DFT results

We ran DFT (r2SCAN) on an H atom (neighbours In at 1.71 Å (which has 3 O); nearest O at 2.88 and 3.12 Å) at an O vacancy holding two H (charge +2; as one H on metal and a hydroxyl; the missing O was bonded to 2 In and 1 Zn; nearest metals In at 2.0 Å, Zn at 2.5 Å, Zn at 2.8 Å, Zn at 3.7 Å and Ga at 4.0 Å) in reduced-density amorphous InGaZnO4 (ρ = 4.75 g cm⁻³) (remark: such values missed their lab check, which had only other elements; a learned potential made the glass; includes a lasting rearrangement of the glass) and found that its quadrupolar coupling C_Q(²H) is 0.062 MHz and its quadrupolar asymmetry is 0.02.